First-principles data

ZnCu2GeTe4 [I-42m], manganese substituting for germanium (MnGe), 1 in every 4 substituted
functional: r²SCAN+rVV10
remark: doubtful: the moment doesn't fit the electron count, so bands are partly filled on this k-mesh
M_tot per cell: 3.859 Bohr magnetons
largest single-site spin moment (m_max): 4.244 Bohr magnetons

iron(III) chloride [P1], tin substituting for iron (SnFe) (site 1 of 2), 1 in every 8 substituted
functional: rVV10
M_tot per cell: 4 Bohr magnetons
largest single-site spin moment (m_max): 3.573 Bohr magnetons

RuY7I12 [R-3], bromine substituting for iodine (BrI) (site 1 of 2), 1 in every 24 substituted
functional: HSEsol
M_tot per cell: 2 Bohr magnetons
largest single-site spin moment (m_max): 0.090 Bohr magnetons

MoWV2Te8 [Pmm2], arsenic substituting for tellurium (As_Te) (next to 2 Mo and 1 V), 1 in every 16 substituted
functional: HSE
remark: doubtful: the k-mesh, or the interpolation on it, may be too coarse
M_tot per cell: 2.822 Bohr magnetons
largest single-site spin moment (m_max): 1.753 Bohr magnetons

rhombohedral perovskite potassium niobium oxide, selenium substituting for niobium (SeNb), 1 in every 9 substituted
functional: r²SCAN
M_tot per cell: 1 Bohr magnetons
largest single-site spin moment (m_max): 0.139 Bohr magnetons

beta-lead(IV) oxide, magnesium substituting for lead (MgPb), with 12.5% magnesium
functional: BEEF-vdW
remark: doubtful: the run may have ended in a false, metastable or unconverged electronic or spin state
M_tot per cell: 0.111 Bohr magnetons
largest single-site spin moment (m_max): 0.152 Bohr magnetons

hexagonal rubidium hexafluorogermanate [P63mc], barium substituting for rubidium (BaRb) (site 1 of 2), 1 in every 8 substituted
functional: r²SCAN
remark: doubtful: the cell isn't fully relaxed
M_tot per cell: 1 Bohr magnetons
largest single-site spin moment (m_max): 0.279 Bohr magnetons

SrClBr [Pm], neutral Br vacancy (3-fold site), 24-atom cell
functional: N12
remark: doubtful: the moment doesn't fit the electron count, so bands are partly filled on this k-mesh
M_tot per cell: 0.591 Bohr magnetons
largest single-site spin moment (m_max): 0.029 Bohr magnetons

chalcopyrite silver aluminum disulfide, ruthenium substituting for aluminum (RuAl), 1 in every 10 substituted
functional: r²SCAN
M_tot per cell: 1 Bohr magnetons
largest single-site spin moment (m_max): 0.616 Bohr magnetons

NiRu2Ba3O9 [P-3m1], neutral antisite nickel on the ruthenium sublattice (NiRu), 30 atoms per supercell
functional: r²SCAN
remark: not the ground state
M_tot per cell: 12 Bohr magnetons
largest single-site spin moment (m_max): 1.706 Bohr magnetons

Gd2GeO5 [P21/c], tungsten substituting for germanium (WGe), 1 in every 4 substituted
functional: GGA-PBEsol
M_tot per cell: 57.98 Bohr magnetons
largest single-site spin moment (m_max): 6.871 Bohr magnetons

orthorhombic copper metagermanate, bismuth substituting for germanium (BiGe), with 25% bismuth
functional: r²SCAN+D3(BJ)
remark: not the ground state
M_tot per cell: 3.042 Bohr magnetons
largest single-site spin moment (m_max): 0.664 Bohr magnetons

bismuth oxysulphide [C2/c], lead substituting for bismuth (PbBi), 1 in every 16 substituted
functional: GGA-PBEsol
remark: doubtful: the moment doesn't fit the electron count, so bands are partly filled on this k-mesh
M_tot per cell: 0.676 Bohr magnetons
largest single-site spin moment (m_max): 0.156 Bohr magnetons

InScRb2Br6 [R-3], neutral vacant rubidium site (VRb), 30 atoms per supercell
functional: WC
M_tot per cell: 0.960 Bohr magnetons
largest single-site spin moment (m_max): 0.196 Bohr magnetons

YLuTa2O8 [C2], Mo substituting for Ta (site 1 of 2), 1 in 4
functional: r²SCAN
M_tot per cell: 1 Bohr magnetons
largest single-site spin moment (m_max): 0.800 Bohr magnetons

VZr2NaF11 [C2/m], molybdenum substituting for vanadium (Mo_V), 1 in every 4 substituted
functional: r²SCAN+rVV10
M_tot per cell: 11 Bohr magnetons
largest single-site spin moment (m_max): 2.430 Bohr magnetons